Calculated properties

triclinic Ga2Be6Cd27S35 (space group P1) was studied in r²SCANh, where its computed band gap with spin-orbit coupling equals 1.34 eV, its density equals 4.53 g/cm³ and its energy above competing phases equals 50 meV/atom.